orthorhombic Ti$_2$N$_2$S(010) slab [#36], film thickness 5.9 Å; PET-MAD-S 1.6 (machine-learned potential); specific surface energy 1.27 J/m²
rhombohedral Fe$_3$AlGe(10-11) slab [#166], film thickness 16.8 Å; GGA-PBEsol; specific surface energy 2.12 J/m²
orthorhombic Y$_3$GeTe$_2$(100) slab [#71], film thickness 6.3 Å; r²SCAN; specific surface energy 1.15 J/m²
tetragonal PtAuCuIn(100) slab [#119], film thickness 4.0 Å; GGA-PBEsol; specific surface energy 1.27 J/m²
monoclinic Y$_3$Pt$_2$Ga$_4$(001) slab [#12], film thickness 15.4 Å; r²SCAN; specific surface energy 1.25 J/m²
orthorhombic CdGaNO(110) slab [#29], film thickness 8.9 Å; SOGGA (remark: doubtful: it includes the strain energy of another functional's geometry); specific surface energy 1.51 J/m²
cubic Sc$_2$RhZn(110) slab [#225], film thickness 11.5 Å; WC (remark: doubtful: it includes the strain energy of another functional's geometry); specific surface energy 1.48 J/m²
monoclinic HfTiSiGe(010) slab [#11], film thickness 5.5 Å; r²SCAN; specific surface energy 1.71 J/m²
Mg2ZnSSe2 [Cmc21], (100) surface, 18.5 Å film; DFT-LDA (remark: doubtful: it includes the strain energy of another functional's geometry); specific surface energy 0.58 J/m²
tetragonal MgAgZn$_2$(100) slab [#119], film thickness 4.1 Å; PET-OMat-S (machine-learned potential); specific surface energy 0.76 J/m²
Cd2HgO3 [Imm2], (010) surface, 5.4 Å film; r²SCAN; specific surface energy 0.90 J/m²
monoclinic Sr$_5$N$_2$Se$_2$(110) slab [#12], film thickness 9.2 Å; GGA-PBEsol; specific surface energy 0.58 J/m²
tetragonal AgSn$_4$(101) slab [#125], film thickness 4.4 Å; HSE (remark: doubtful: it includes the strain energy of another functional's geometry); specific surface energy 0.41 J/m²
monoclinic MnZrS$_3$(100) slab [#11], film thickness 13.9 Å; MACE-MPA-0 (machine-learned potential); specific surface energy 0.47 J/m²
tetragonal CuAuSn(100) slab [#139], film thickness 8.2 Å; MACE-MPA-0 (machine-learned potential); specific surface energy 0.67 J/m²
orthorhombic CoPd$_3$Ni$_3$(110) slab [#44], film thickness 10.6 Å; PET-OMat-S (machine-learned potential); specific surface energy 1.55 J/m²
hexagonal TiAgIn(11-20) slab [#194], film thickness 9.3 Å; r²SCAN; specific surface energy 1.19 J/m²
tetragonal TiRh$_2$Al(100) slab [#139], film thickness 4.1 Å; r2SCAN+rVV10; specific surface energy 2.49 J/m²
tetragonal Sr$_5$Se$_4$Te(100) slab [#87], film thickness 9.9 Å; PET-OMAD-S+D3(BJ) (machine-learned potential); specific surface energy 0.80 J/m²
tetragonal Ga$_5$As$_2$Sb$_3$(100) slab [#119], film thickness 4.2 Å; r2SCAN+rVV10; specific surface energy 0.60 J/m²
orthorhombic YWO$_4$(010) slab [#65], film thickness 6.9 Å; MACE-MPA-0 (machine-learned potential); specific surface energy 0.61 J/m²
monoclinic Sc$_3$PdGe$_3$(001) slab [#12], film thickness 12.3 Å; GGA-PBEsol; specific surface energy 1.51 J/m²
tetragonal K$_2$CdSnS$_4$(100) slab [#82], film thickness 10.9 Å; vdW-DF2 (remark: doubtful: it includes the strain energy of another functional's geometry); specific surface energy 0.30 J/m²
Ba2SrSn2Sb4 [C2/m], (010) surface, 10.7 Å film; r2SCAN+rVV10; specific surface energy 0.56 J/m²